{"formula": "underdense amorphous InGaZnO₄ of density 5.24 g/cm³", "case": "O atom (neighbours Zn at 1.93 Å (which has 3 O), Zn at 1.97 Å (4 O), In at 2.11 Å (5 O), Zn at 2.26 Å (4 O); 3.2 Å from the defect) at interstitial H (charge -1; as H on metal; nearest metals Zn at 1.7 Å, Zn at 1.8 Å, In at 3.1 Å, In at 3.4 Å and Zn at 3.7 Å)", "xc": "LAK ΔSCF on r²SCAN geometries", "remark": "not checked against measurements; a learned potential made the glass; the structure isn't a minimum in HSE06; usually not the lowest form at this charge; includes a lasting rearrangement of the glass; without the cell's charged background, about 0.2 eV higher per unit of positive charge", "O 1s chemical shift in binding energy, referenced to the average of all O sites in the defect-free film [eV]": -0.31}